## zinc-blende beryllium selenide, +2.25% shear strain between [001] and [110]
DFT-r2SCAN results
mean NN distance: 2.224 Å
shortest Se–neighbor distance in the first coordination shell: 2.224 Å
d$_{max}$ from Se to its first coordination shell: 2.252 Å

## PbZn$_{3}$Se$_{2}$STe (Cm), on the lattice of CdZn3Se2STe
DFT-HSE06 results
mean NN distance: 2.469 Å
average distance from the Pb site to its 4 nearest neighbors: 2.844 Å

## MgTlAs (P4/nmm), on the lattice of MgTlSb
DFT-r2SCAN results
mean NN distance: 3.006 Å
average distance from the As site to its 9 nearest neighbors: 3.266 Å

## ZnMn$_{4}$S$_{2}$Te$_{3}$ (R3m), on the lattice of ZnCd4S2Te3
DFT-r2SCAN results
mean NN distance: 2.596 Å
average distance from the Mn site to its 4 nearest neighbors: 2.706 Å

## LaRh$_{2}$B$_{2}$O (I4/mmm), +3% shear strain between [110] and [001]
DFT-r2SCAN results
mean NN distance: 1.948 Å
shortest O–neighbor distance in the first coordination shell: 1.538 Å
d$_{max}$ from O to its first coordination shell: 1.538 Å

## BaNbNO2 (P4mm), on the lattice of SrNbNO2
DFT-HSE06 results
mean NN distance: 2.062 Å
average distance from the Ba site to its 8 nearest neighbors: 2.781 Å

## Rb2Li2SeTe (P4mm), on the lattice of K2Li2SeTe
DFT-r2SCAN results
mean NN distance: 2.928 Å
d$_{avg}$ (Rb site to first-shell neighbours): 3.609 Å

## Au$_{3}$Cd$_{2}$ (I4/mmm), on the lattice of Au3Ag2
DFT-r2SCAN results
mean NN distance: 2.880 Å
average distance from the Cd site to its 12 nearest neighbors: 2.906 Å

## h-BN (P63/mmc), +1.5% shear strain between [1-100] and [0001]
r2SCAN+rVV10 results
mean NN distance: 1.444 Å
shortest B–neighbor distance in the first coordination shell: 1.444 Å
d$_{max}$ from B to its first coordination shell: 1.444 Å

## TaRhRu$_{2}$ (I$\bar{4}$m2), on the lattice of TaRhCu2
DFT-PBEsol results
mean NN distance: 2.645 Å
average distance from the Ru site to its 12 nearest neighbors: 2.665 Å

## YAg$_{2}$GaS$_{4}$ (I$\bar{4}$), on the lattice of ScAg2GaS4
DFT-HSE06 results
mean NN distance: 2.367 Å
average distance from the Y site to its 4 nearest neighbors: 2.577 Å

## Ga4BSb5 (Imm2), on the lattice of Al4BSb5
DFT-r2SCAN results
mean NN distance: 2.524 Å
average distance from the Ga site to its 4 nearest neighbors: 2.657 Å

## Mn2B2Si (Cmmm), -2.4% biaxial strain in the (001) plane, other dimensions held
DFT-r2SCAN results
mean NN distance: 1.942 Å
shortest Si–neighbor distance in the first coordination shell: 2.131 Å
d$_{max}$ from Si to its first coordination shell: 2.131 Å

## InAlO$_{3}$ (Pm$\bar{3}$m), on the lattice of LaAlO3
DFT-r2SCAN results
mean NN distance: 2.050 Å
average distance from the In site to its 12 nearest neighbors: 2.678 Å

## Ga$_{3}$AlBAs$_{5}$ (R3m), on the lattice of Ga3AlBP5
DFT-r2SCAN results
mean NN distance: 2.254 Å
d$_{avg}$ (As site to first-shell neighbours): 2.293 Å

## Rh$_{2}$CuAl (I4/mmm), on the lattice of Pt2CuAl
DFT-r2SCAN results
mean NN distance: 2.637 Å
average distance from the Rh site to its 12 nearest neighbors: 2.702 Å